Within r2SCAN meta-GGA, a Ge5Si(010) slab (space group No. 11) (hydrogen-terminated film, 6.0 Å thick) is found to have an electron affinity of 3.05 eV.

Within r²SCAN+SOC, the neutral Pt self-interstitial in Sr6RhPt (space group No. 163) (32-atom supercell, elemental reference states) (remark: doubtful: it includes the strain energy of another functional's geometry) is found to have a formation energy of -1.33 eV.

Within r²SCAN+rVV10, a neutral Ca vacancy in CaNiSb2 (space group P4/nmm) (32-atom cell, from the pure elements) is found to have a formation energy of 3.50 eV.

An ultrathin sheet of SnGeSe3 (space group No. 14) (2 ML) was studied in r²SCAN+rVV10, where its electron effective mass equals 1.09 m_e.

A neutral Al-on-Zr antisite defect in ZrGaAl2 (space group No. 139) (36-atom supercell, elemental reference states) was studied in r2SCAN meta-GGA, where its formation energy equals 3.15 eV.

A substitutional Sb impurity at the Te site (next to 1 Ag and 2 In) in AgIn4AlTe8 (space group No. 111) (substitution level 1/16) was studied in r2SCAN meta-GGA (remark: doubtful), where its net spin moment of the cell equals 0.252 μB and its largest spin moment on one atom equals 0.089 μB.

Within HSEsol, the (100) surface of In2GaAl2Sb5 (space group I-4m2) (6.7 Å film) is found to have an ionization potential of 5.03 eV.

A sheet of InBi2Se4 (space group R-3m) (1 layer) was studied in rVV10, where its formation energy equals -0.32 eV/atom.